{"compound": "In8N3P2As3", "space_group": "Pm", "system": "neutral P vacancy (site 2 of 2), 32-atom cell, from the pure elements", "method": "r2SCAN+D3(BJ)-ATM", "remark": "doubtful", "formation enthalpy [eV]": 1.5}
{"compound": "Au5Ca6Cu", "space_group": "Cmmm", "system": "Ca_Au^{0} (site 1 of 3), 36-atom cell, from the pure elements", "method": "hybrid DFT (HSE06)", "remark": "doubtful: it includes the strain energy of another functional's geometry", "formation enthalpy [eV]": 2.2}